Computed values

Q: What does mTASK give for rhombohedral PbS2 (R-3m)?
A: The density of states N(E) averaged over approximately E_F ± 0.2 eV is 0.350 states/eV per atom.